crystal & symmetry & system & method & remark & result \\
\hline
monoclinic NbP₂ & C2/m & (010) facet, 9.7 Å film & r2SCAN meta-GGA & doubtful & work function 4.52 eV \\
orthorhombic MnFe₃Co & Imm2 & (100) facet, 6.0 Å film & r2SCAN meta-GGA & doubtful: it includes the strain energy of another functional's geometry & surface energy 1.83 J/m2 \\
monoclinic PtPdSe₄ & C2/m & - & rev-vdW-DF2 & - & density of states within about 0.4 eV of the Fermi level 0.292 states/eV per atom \\
tetragonal CoAlGe & P4/nmm & (100) facet, 9.7 Å film & DFT-LDA & - & net magnetic moment 0.00 μB/atom \\